{"formula": "rhombohedral AuScO2", "sg": "R-3m", "case": "(01-12) surface plane", "xc": "r²SCAN", "E_vac − E_VBM [eV]": 5.07}
{"formula": "orthorhombic Cu2SiSe3", "sg": "Imm2", "case": "(100) surface plane", "xc": "r²SCAN", "E_vac − E_VBM [eV]": 5.19}
{"formula": "rhombohedral PbCd2Br6", "sg": "R-3m", "case": "(0001) surface plane", "xc": "r²SCAN+rVV10", "E_vac − E_VBM [eV]": 6.96}
{"formula": "In4GaAs5", "sg": "R3m", "case": "(11-20) surface", "xc": "r²SCAN", "E_vac − E_VBM [eV]": 5.12}